Calculations on orthorhombic Cr1 N2 W1 [Pmm2] ([010] axis strained uniaxially by +1%) with PBE yield an average volume per atom of 9.4 Å³/atom.

Calculations on rhombohedral Al1 Ga1 Sb2 [R3m] with PET-OMAD-S+D3(BJ) (machine-learned potential) yield an average volume per atom of 27.9 Å³/atom.